DFT results

Al6Ag4Ca (P-6m2); r2SCAN; width of hyperbolic range 0.00 eV; mean interband ε2 from 800 to 2500 nm 57
CoFe5 (P4/mmm); r2SCAN; width of hyperbolic range 0.00 eV; mean interband ε2 from 800 to 2500 nm 19
Ni9Zn2Ge (P4/mmm); r2SCAN; width of hyperbolic range 0.00 eV; mean interband ε2 from 800 to 2500 nm 60
Zn2Au4ZrSc2 (Amm2); r2SCAN; width of hyperbolic range 0.00 eV; mean interband ε2 from 800 to 2500 nm 34
La2CuZn3Ge4 (P-4m2); r2SCAN; width of hyperbolic range 0.21 eV; mean interband ε2 from 800 to 2500 nm 30
Al2Mg9La (I41/amd); r2SCAN; width of hyperbolic range 0.00 eV; mean interband ε2 from 800 to 2500 nm 66
In4CuIr (I4/mcm); r2SCAN; width of hyperbolic range 0.00 eV; mean interband ε2 from 800 to 2500 nm 42
ZnAg3Sr (P63/mmc); r2SCAN; width of hyperbolic range 0.00 eV; mean interband ε2 from 800 to 2500 nm 36
Ga4PdNiMg2 (Amm2); r2SCAN; width of hyperbolic range 0.00 eV; mean interband ε2 from 800 to 2500 nm 38
ZnAg5La6 (Immm); r2SCAN; width of hyperbolic range 0.00 eV; mean interband ε2 from 800 to 2500 nm 26
AlZn2Rh3 (Cmmm); r2SCAN; width of hyperbolic range 0.00 eV; mean interband ε2 from 800 to 2500 nm 15
Lu3Ni7B2 (P63/mmc); r2SCAN; width of hyperbolic range 0.00 eV; mean interband ε2 from 800 to 2500 nm 48
ZrNi15Si4 (P4/mmm); r2SCAN; width of hyperbolic range 0.00 eV; mean interband ε2 from 800 to 2500 nm 52
Mg5ZnIn2 (I4/mmm); r2SCAN; width of hyperbolic range 0.00 eV; mean interband ε2 from 800 to 2500 nm 51
Ni3Mn (Cmmm); r2SCAN; width of hyperbolic range 0.00 eV; mean interband ε2 from 800 to 2500 nm 27
Ga6In2Mg (P6/mmm); r2SCAN; width of hyperbolic range 0.00 eV; mean interband ε2 from 800 to 2500 nm 55